DFT results

Within rev-vdW-DF2 with spin-orbit coupling, a 5-layer stack of MoS2 in AbA BcB CbC AcA CaC stacking (sites lettered from the bottom, anions in capitals) (remark: not checked against measurements) is found to have a valence band maximum relative to the vacuum above (at Γ) of -5.490 eV, a share of the valence band maximum on layer 1 from the bottom of 7 %, a share of the valence band maximum on layer 2 from the bottom of 32 %, a share of the valence band maximum on layer 3 from the bottom of 40 %, a share of the valence band maximum on layer 4 from the bottom of 19 % and a share of the valence band maximum on layer 5 from the bottom of 3 %.
Within r2SCAN+rVV10, the 6-cation-layer free-standing (101̄0) slab of hexagonal wurtzite AlN (P63mc) ((2×1) surface cell of 31 Å², 1 H₂O adsorbed per side) (remark: not checked against measurements; sensitive to the arrangement of H) is found to have a magnitude of the difference between its faces' vacuum levels of 0.00 eV and a change in ionisation energy from the bare film (from the bulk band edge, mean of both faces) of -1.50 eV.
Within PBEsol, Hf₀.₅Zr₀.₅O₂:Gd (6.25 cat%) in the monoclinic P21/c phase with compensating V_O on 1.56% of sites (epitaxial constraint: polar phase (111), biaxial strain +2%, orientation of lowest energy for this phase, 1 SQS, Hf₁₅Zr₁₅Gd₂O₆₃) (remark: not checked against measurements) is found to have an energy relative to the polar Pca21 film of -5.8 meV per formula unit.
Within r2SCAN on r2SCAN+rVV10 geometries, the reaction Si-C + H2O → Si-OH + H-C of one molecule with one Si-C bond in H-free amorphous silicon oxycarbide with 9 at.% C (Si₄₂C₁₀O₆₄ model) (averaged over 3 representative bonds) (remark: the same calculation in r2SCAN+rVV10 missed its lab check on reaction energies; the glass is a bond-switching model) is found to have a reaction energy (from the free gas and the empty glass, negative if favourable) of 0.81 eV.
Within PBEsol, Y-substituted wurtzite AlN (8.33% cation-site substitution) ((0001) growth plane, 0% biaxial strain, one quasi-random Al₄₄Y₄N₄₈ simulation cell, free of domain walls) (remark: not checked against measurements) is found to have a piezoelectric constant e33 of 1.80 C/m², a piezoelectric constant e31 of -0.70 C/m², a piezoelectric constant e15 of -0.36 C/m² and a piezoelectric constant e31,f of a clamped film of -1.39 C/m².
Si–H bond breaking by F⁻ attack on SiH(GeH₃)F-H in water (cluster model for SiGe) (3 additional explicit water molecules, 1 M etchant, associative mechanism) was studied in r2SCAN-D4/SMD//B3LYP-D4 (remark: this method missed its lab check; the change with temperature is unreliable), where its log10 of the Eyring rate per bond in s⁻¹ (80 °C, 1 mol/L of etchant) equals 0.1.
Within r2SCAN+rVV10, the band of the bend of OH bonded to two Al (the highest in wavenumber of 3 such; 3 modes per cell) at the reacting site before the step O-H* + SiMe3(NMe2) → O-SiMe3* + HNMe2 on hydroxylated α-Al2O3(0001), with 15.3 bridging OH per nm² (1.4 nm² cell) (remark: not checked against measurements) is found to have an infrared intensity (per cell, field normal to the surface) of 30 km/mol.
the gas-phase ion-pair formation e⁻ + ZnMe(GeH3) → Zn(GeH3)⁺ + CH3⁻ + e⁻ was studied in B2GP-PLYP-D3(BJ)//ωB97X-D3(BJ) (remark: not checked against measurements), where its thermochemical threshold energy at 0 K equals 9.76 eV.
Within r2SCAN+rVV10, tricarbonyl(trimethylenemethane)ruthenium adsorbed on bare TiN(100) (1.16 nm² cell) is found to have a shortest distance from the molecule's C to the surface's Ti of 2.13 Å, a shortest distance from the molecule's O to the surface's Ti of 2.13 Å, an elongation of the molecule's most stretched C-O bond on adsorption of 8 % and a net Bader charge of the adsorbed molecule of -1.15 e.
Within binary-encounter-Bethe (BEB) theory on Hartree-Fock orbitals with an ωB97M-V threshold, gaseous YCl3(PH3) (name: trichloro(phosphine)yttrium) (remark: not checked against measurements; Hartree-Fock's electronic state may differ from DFT's) is found to have a total electron-impact ionization cross section at 100 eV of 16.9 Å², a total electron-impact ionization cross section at 200 eV of 13.0 Å², a total electron-impact ionization cross section at 500 eV of 7.43 Å² and a total electron-impact ionization cross section at 1000 eV of 4.45 Å².
an added Mg atom in a-TaN (relaxation started from the biggest holes in the network, averaged over sites) was studied in r²SCAN (remark: a learned potential made the glass), where its Bader charge of Mg (at the easiest hop's saddle) equals 1.67 e, its Bader volume of Mg (at the easiest hop's saddle) equals 5.2 Å³, its magnetic moment of Mg (at the easiest hop's saddle) equals 0.0 μB and its distance from Mg to its nearest atom (at the easiest hop's saddle) equals 1.97 Å.
Within PBE0-D3(BJ), gaseous ZnMe(NC4H8) (NC4H8: pyrrolidino) is found to have a Zn-C distance (centre to ligand) of 1.910 Å, a Zn-N distance (centre to ligand) of 1.803 Å, an intrinsic atomic orbital charge on the central Zn of 1.25 e and a Bader charge on the central Zn of 0.92 e.
Within r2SCAN+rVV10, the reaction Hf(acac)2* + F* + Hacac(g) → Hf(acac)3* + HF(g) at a top Hf atom (originally bonded to already come out onto the surface, 6.3 Å from its site, and has 6 F) on F-terminated m-HfO₂(1̄11) (18.3 F nm⁻²) (with surface reconstruction, 1.31 nm² surface cell) (remark: not checked against measurements; crowded by its periodic images; the surface has many rebuilt forms, and lower ones may exist; the surface is metastable, as it has a lower form) is found to have a reaction energy of the ligand's uptake of -0.06 eV.
Within HSE06, the complex formed by carbon at a substitutional site and a fluorine interstitial defect (C_Si–Fᵢ) in Si (charge 0, spin 1/2, about Cs symmetry, nucleus: Si with 4 Si at 2.35 to 2.39 Å, 5.14 Å from the atom with the most spin) (remark: this charge is never the stable one; probably depends on the cell's size) is found to have a net spin on the atom (in its Voronoi cell) of 0.021 electrons, a net s spin on the atom (in its PAW sphere) of 0.005 electrons and a net p spin on the atom (in its PAW sphere) of 0.005 electrons.
Within ωB97M-V//PBE0-D3(BJ), the gas-phase reaction ScH3 + H2O → ScH2(OH) + H2 (remark: not checked against measurements; the reactants first form a complex; the barrier from the reactants' complex may be much higher) is found to have an activation enthalpy at 298 K (one step, from separated reactants) of -102.1 kJ/mol, a Gibbs energy of activation at 298 K and 1 bar (one step, from separated reactants) of -63 kJ/mol, a Gibbs energy of activation at 500 K and 1 bar (one step, from separated reactants) of -36 kJ/mol and a Gibbs energy of activation at 700 K and 1 bar (one step, from separated reactants) of -10 kJ/mol.
A Zn atom (neighbours O at 1.87, 2.00 and 2.12 Å; H at 1.64 Å; nearest metal Ga at 2.95 Å; 1.64 Å from the defect) at interstitial H (charge -1; as H on metal; nearest metals Zn at 1.6 Å, In at 2.1 Å, Ga at 2.3 Å, Ga at 2.9 Å and Ga at 3.0 Å) in amorphous InGaZnO4 (cooled at 270 K/ps) was studied in HSE06 ΔSCF on r2SCAN geometries (remark: not checked against measurements; a learned potential made the glass; usually not the lowest form at this charge; without the cell's charged background, about 0.2 eV higher per unit of positive charge), where its core-level Zn 2p binding-energy shift (relative to its element's mean in the defect-free film) equals 0.02 eV.